Compound & Space group & Functional & Result & lab value \\
\hline
TiRu$_5$Si$_4$ & No. 123 & MACE-MPA-0 (machine-learned potential) & Voigt–Reuss–Hill shear modulus 116.9 GPa; isotropic Young's modulus in the Voigt–Reuss–Hill (VRH) scheme 308.4 GPa; C11 510.8 GPa; C12 174.3 GPa; C13 175.8 GPa; C33 482.5 GPa & - \\
Ga$_3$BN$_2$P$_2$ & No. 156 & PET-OMat-S (machine-learned potential) & Voigt–Reuss–Hill shear modulus 74.78 GPa; isotropic Young's modulus in the Voigt–Reuss–Hill (VRH) scheme 185.6 GPa; C11 214.7 GPa; C12 57.65 GPa; C13 58.62 GPa; C33 307.0 GPa & - \\
Cu2InSe2S & Cc & PET-OMat-S (machine-learned potential) & Voigt–Reuss–Hill shear modulus 18.51 GPa; isotropic Young's modulus in the Voigt–Reuss–Hill (VRH) scheme 50.46 GPa; Poisson's ratio (Hill) 0.363; longitudinal sound speed in the polycrystalline material 4.020 km/s; shear sound speed (polycrystalline) 1.864 km/s; θ$_D$^el 221.6 K & - \\
YRhAu$_2$ & No. 139 & PET-OMat-S (machine-learned potential) & Voigt–Reuss–Hill shear modulus 48.51 GPa; isotropic Young's modulus in the Voigt–Reuss–Hill (VRH) scheme 129.5 GPa; C11 171.7 GPa; C12 124.7 GPa; C13 101.0 GPa; C33 182.4 GPa & - \\
BaPdP & No. 187 & PET-MAD-S 1.6 (machine-learned potential) & Voigt–Reuss–Hill shear modulus 30.09 GPa; isotropic Young's modulus in the Voigt–Reuss–Hill (VRH) scheme 79.04 GPa; C11 121.5 GPa; C12 73.01 GPa; C13 35.61 GPa; C33 111.6 GPa & - \\
Rb$_2$RuI$_6$ & No. 225 & GGA-PBEsol & Voigt–Reuss–Hill shear modulus 5.93 GPa; isotropic Young's modulus in the Voigt–Reuss–Hill (VRH) scheme 15.67 GPa; C11 19.37 GPa; C12 12.24 GPa; C44 8.35 GPa; maximum local spin moment 1.174 Bohr magnetons & - \\
NiPtAl & Pnma & EAM (force field) & Voigt–Reuss–Hill shear modulus 48.34 GPa; isotropic Young's modulus in the Voigt–Reuss–Hill (VRH) scheme 132.3 GPa; ω$_{max}$(Γ) of the simulation cell 310.7 1/cm; Pt$_2$Al–Ni$_2$Al mixing energy (Pnma endmembers as reference) -56.51 meV/atom; Poisson's ratio (Hill) 0.368; longitudinal sound speed in the polycrystalline material 4.513 km/s & - \\
MgLaRu & No. 189 & MACE-MPA-0 (machine-learned potential) & Voigt–Reuss–Hill shear modulus 17.78 GPa; isotropic Young's modulus in the Voigt–Reuss–Hill (VRH) scheme 49.37 GPa; C11 86.11 GPa; C12 69.05 GPa; C13 62.33 GPa; C33 103.4 GPa & - \\
Co10Ni5Pt & Immm & MACE-MPA-0 (machine-learned potential) & Voigt–Reuss–Hill shear modulus 112.8 GPa; isotropic Young's modulus in the Voigt–Reuss–Hill (VRH) scheme 289.2 GPa; ω$_{max}$(Γ) of the simulation cell 246.0 1/cm; Co$_5$Pt$_3$–Co$_5$Ni$_3$ mixing energy (Cmmm endmembers as reference) 5.477 meV/atom; Poisson's ratio (Hill) 0.282; longitudinal sound speed in the polycrystalline material 6.127 km/s & - \\
NbNO & No. 109 & GGA-PBEsol & Voigt–Reuss–Hill shear modulus 62.18 GPa; isotropic Young's modulus in the Voigt–Reuss–Hill (VRH) scheme 168.5 GPa; C12 116.6 GPa; C13 142.5 GPa; C33 192.3 GPa; C44 38.18 GPa & - \\
FrRbK$_2$Br$_2$Cl$_2$ & No. 10 & GGA-PBEsol & Voigt–Reuss–Hill shear modulus 7.40 GPa; isotropic Young's modulus in the Voigt–Reuss–Hill (VRH) scheme 19.09 GPa; ω$_{max}$(Γ) of the simulation cell 139.0 1/cm; FrRbK$_2$Cl$_4$–FrRbK$_2$Br$_4$ mixing energy (P2/m endmembers as reference) 4.781 meV/atom; Poisson's ratio (Hill) 0.289; longitudinal sound speed in the polycrystalline material 2.697 km/s & - \\
VRuRh$_4$ & No. 10 & MACE-MPA-0 (machine-learned potential) & Voigt–Reuss–Hill shear modulus 140.9 GPa; isotropic Young's modulus in the Voigt–Reuss–Hill (VRH) scheme 359.4 GPa; Poisson's ratio (Hill) 0.276; longitudinal sound speed in the polycrystalline material 6.383 km/s; shear sound speed (polycrystalline) 3.553 km/s; θ$_D$^el 489.0 K & - \\
Mn2Co4Ga2C & I4/mmm & PET-OMat-S (machine-learned potential) & Voigt–Reuss–Hill shear modulus 78.23 GPa; isotropic Young's modulus in the Voigt–Reuss–Hill (VRH) scheme 203.3 GPa; C11 270.6 GPa; C12 71.83 GPa; C13 148.7 GPa; C33 255.5 GPa & - \\
Zr2Nb2CN3 & R3m & SevenNet-0 (machine-learned potential) & Voigt–Reuss–Hill shear modulus 89.97 GPa; isotropic Young's modulus in the Voigt–Reuss–Hill (VRH) scheme 243.1 GPa; C11 382.3 GPa; C12 199.9 GPa; C13 229.4 GPa; C33 365.1 GPa & - \\
In$_6$Ga$_4$As$_3$P$_3$Sb$_4$ & No. 21 & PET-OMat-S (machine-learned potential) & Voigt–Reuss–Hill shear modulus 27.09 GPa; isotropic Young's modulus in the Voigt–Reuss–Hill (VRH) scheme 68.49 GPa; ω$_{max}$(Γ) of the simulation cell 294.8 1/cm; In$_3$Ga$_2$As$_3$Sb$_2$–In$_3$Ga$_2$P$_3$Sb$_2$ mixing energy (I-4m2 endmembers as reference) -0.010 meV/atom; Poisson's ratio (Hill) 0.264; calculated Vickers hardness (empirical relation) 4.091 GPa & - \\
HfTi3S8 & R-3m & r²SCAN & Voigt–Reuss–Hill shear modulus 34.25 GPa; isotropic Young's modulus in the Voigt–Reuss–Hill (VRH) scheme 84.46 GPa; Poisson's ratio (Hill) 0.233; longitudinal sound speed in the polycrystalline material 5.022 km/s; shear sound speed (polycrystalline) 2.963 km/s; θ$_D$^el 357.0 K & - \\
wurtzite AlSb & - & PET-OMAD-S+D3(BJ) (machine-learned potential) & Voigt–Reuss–Hill shear modulus 27.51 GPa; isotropic Young's modulus in the Voigt–Reuss–Hill (VRH) scheme 70.66 GPa; C11 94.77 GPa; C12 39.69 GPa; C13 29.59 GPa; C33 103.9 GPa & AlSb (zincblende, F-43m): shear modulus 31.1 GPa (isotropic polycrystal average), Young's modulus 79.4 GPa (isotropic polycrystal average) \\
Fe2Rh8PtAuGa4 & I4/mmm & PET-OMat-S (machine-learned potential) & Voigt–Reuss–Hill shear modulus 53.13 GPa; isotropic Young's modulus in the Voigt–Reuss–Hill (VRH) scheme 145.4 GPa; ω$_{max}$(Γ) of the simulation cell 250.4 1/cm; FeRh$_4$AuGa$_2$–FeRh$_4$PtGa$_2$ mixing energy (P4/mmm endmembers as reference) 5.982 meV/atom; Poisson's ratio (Hill) 0.368; longitudinal sound speed in the polycrystalline material 4.674 km/s & - \\
Co4Ag5Cu3 & P3m1 & EAM (force field) & Voigt–Reuss–Hill shear modulus 39.48 GPa; isotropic Young's modulus in the Voigt–Reuss–Hill (VRH) scheme 107.2 GPa; C11 182.4 GPa; C12 109.5 GPa; C13 85.04 GPa; C33 202.6 GPa & - \\
Pd2Au3CuSn6 & P-3m1 & PET-OMat-S (machine-learned potential) & Voigt–Reuss–Hill shear modulus 20.44 GPa; isotropic Young's modulus in the Voigt–Reuss–Hill (VRH) scheme 56.46 GPa; C11 94.01 GPa; C12 71.17 GPa; C13 64.35 GPa; C33 132.6 GPa & - \\
CdBe$_2$Se$_2$S & No. 9 & PET-OMAD-S (machine-learned potential) & Voigt–Reuss–Hill shear modulus 35.73 GPa; isotropic Young's modulus in the Voigt–Reuss–Hill (VRH) scheme 91.50 GPa; ω$_{max}$(Γ) of the simulation cell 532.6 1/cm; CdBe$_2$S$_3$–CdBe$_2$Se$_3$ mixing energy (Cc endmembers as reference) 4.787 meV/atom; Poisson's ratio (Hill) 0.281; longitudinal sound speed in the polycrystalline material 4.999 km/s & - \\
Ti$_2$TaSiGe$_5$ & No. 5 & PET-OMAD-S (machine-learned potential) & Voigt–Reuss–Hill shear modulus 94.54 GPa; isotropic Young's modulus in the Voigt–Reuss–Hill (VRH) scheme 230.1 GPa; ω$_{max}$(Γ) of the simulation cell 332.6 1/cm; Ti$_2$TaGe$_6$–Ti$_2$TaSi$_6$ mixing energy (C222 endmembers as reference) 3.790 meV/atom; Poisson's ratio (Hill) 0.217; longitudinal sound speed in the polycrystalline material 5.696 km/s & - \\
Ag$_3$AuAl$_4$O$_8$ & No. 44 & SevenNet-l3i5 (machine-learned potential) & Voigt–Reuss–Hill shear modulus 56.58 GPa; isotropic Young's modulus in the Voigt–Reuss–Hill (VRH) scheme 151.6 GPa; ω$_{max}$(Γ) of the simulation cell 677.0 1/cm; AgAlO$_2$–AuAlO$_2$ mixing energy (P63/mmc endmembers as reference) -5.960 meV/atom; Poisson's ratio (Hill) 0.340; longitudinal sound speed in the polycrystalline material 5.830 km/s & - \\
FeBi$_2$SnO$_6$ & No. 14 & SevenNet-0 (machine-learned potential) & Voigt–Reuss–Hill shear modulus 34.56 GPa; isotropic Young's modulus in the Voigt–Reuss–Hill (VRH) scheme 94.80 GPa; Poisson's ratio (Hill) 0.372; longitudinal sound speed in the polycrystalline material 4.460 km/s; shear sound speed (polycrystalline) 2.015 km/s; θ$_D$^el 284.6 K & - \\